Crystal & Symmetry & Case & Theory & Remark & Result \\
\hline
Hg$_{3}$Zn$_{3}$Cd$_{2}$S$_{6}$Se$_{2}$ & No. 1 & - & GGA-PBEsol & - & hole effective mass (harmonic mean over directions) 0.178 mₑ; energy of mixing ΔE$_{mix}$ (reference states: CdZn$_{3}$S$_{3}$Se and CdHg$_{3}$S$_{3}$Se, both in space group Cm) 3.471 meV per atom \\
GaIn2N3 & Imm2 & - & r²SCAN & - & hole effective mass (harmonic mean over directions) 0.129 mₑ \\
Al$_{2}$InScCu$_{4}$S$_{4}$Se$_{4}$ & No. 5 & - & GGA-PBEsol & - & hole effective mass (harmonic mean over directions) 0.471 mₑ; energy of mixing ΔE$_{mix}$ (reference states: Cu$_{2}$InAlS$_{2}$Se$_{2}$ and Cu$_{2}$ScAlS$_{2}$Se$_{2}$, both in space group C2) 0.698 meV per atom \\
ULi$_{2}$Br$_{6}$ & No. 163 & atomically thin sheet, thickness 1 layer & HISS & not the ground state & hole effective mass (harmonic mean over directions) 2.238 mₑ; largest single-site spin moment (m$_{max}$) 1.940 μB \\
CuC4N3 & Ima2 & - & rev-vdW-DF2 & doubtful & hole effective mass (harmonic mean over directions) 1.484 mₑ \\
PbCdCs$_{2}$O$_{4}$ & No. 10 & - & GGA-PBEsol & - & hole effective mass (harmonic mean over directions) 1.224 mₑ; Hill shear modulus 33.85 GPa; E$_{Hill}$ 88.93 GPa; ω$_{max}$(Γ) of the simulation cell 446.4 cm-1; Poisson's ratio ν$_{H}$ in the Hill approximation 0.314; polycrystalline longitudinal elastic wave velocity v$_{l}$ 4.036 km/s \\
ZnIn2Se2S2 & Cmm2 & - & vdW-DF & - & hole effective mass (harmonic mean over directions) 0.374 mₑ; Hill shear modulus 19.35 GPa; E$_{Hill}$ 49.25 GPa; ω$_{max}$(Γ) of the simulation cell 277.4 cm-1; Poisson's ratio ν$_{H}$ in the Hill approximation 0.272; polycrystalline longitudinal elastic wave velocity v$_{l}$ 3.772 km/s \\
ZnSnS$_{2}$ & No. 8 & atomically thin sheet, thickness 1 layer & r2SCAN+D3(BJ)-ATM+SOC & - & hole effective mass (harmonic mean over directions) 0.727 mₑ \\
Cs$_{4}$La$_{4}$SeS$_{3}$Te$_{4}$ & No. 160 & - & r²SCAN & - & hole effective mass (harmonic mean over directions) 0.661 mₑ; energy of mixing ΔE$_{mix}$ (reference states: LaCsSeTe and LaCsSTe, both in space group R3m) 1.127 meV per atom \\
CaBiO2I & Cmcm & - & r2SCAN+rVV10 & - & hole effective mass (harmonic mean over directions) 1.464 mₑ \\
Sb$_{4}$S$_{3}$Se$_{3}$ & No. 26 & - & rev-vdW-DF2 & - & hole effective mass (harmonic mean over directions) 0.674 mₑ \\
NaAg2Cl3 & I4/mmm & - & GGA-PBEsol & - & hole effective mass (harmonic mean over directions) 0.701 mₑ; Hill shear modulus 11.38 GPa; E$_{Hill}$ 31.48 GPa; elastic constant C$_{11}$ 56.85 GPa; elastic constant C$_{12}$ 41.53 GPa \\
SiC & No. 160 & atomically thin sheet, thickness 1 layer & TASK & - & hole effective mass (harmonic mean over directions) 0.479 mₑ \\
Hf2SSe3 & Pmn21 & sheet, 1 layer & mTASK & - & hole effective mass (harmonic mean over directions) 0.234 mₑ \\
Sr2SeBr2 & R-3m & - & r²SCAN & - & hole effective mass (harmonic mean over directions) 1.017 mₑ \\
SnTiPbBaO$_{6}$ & No. 47 & - & GGA-PBEsol & - & hole effective mass (harmonic mean over directions) 0.612 mₑ; ω$_{max}$(Γ) of the simulation cell 749.9 cm-1 \\